CsKMg2BiSb [Aem2] was studied in PET-MAD-S 1.6 (machine-learned potential), where its E_f equals -0.69 eV/atom.
InGaNAs [Pmm2, orthorhombic] was studied in HSE (remark: doubtful: it includes the strain energy of another functional's geometry), where its E_f equals -0.03 eV/atom.
BeCd2SeTe2 [Imm2] was studied in SevenNet-0+D3(BJ) (machine-learned potential), where its E_f equals -0.40 eV/atom.
Mg3SnSeTe3 [R3m, rhombohedral] was studied in r2SCAN-L (remark: doubtful: it includes the strain energy of another functional's geometry), where its E_f equals -0.81 eV/atom.